Simulation summary

monoclinic (P21/c) HfO2 with Al on 9.38% of the cation sites and V on 9.38% of the cation sites, stress-free, one quasi-random Hf26Al3V3O64 cell | r2SCAN+rVV10 | effective coordination number of O: 2.9 | mean bond length of O: 2.039 Å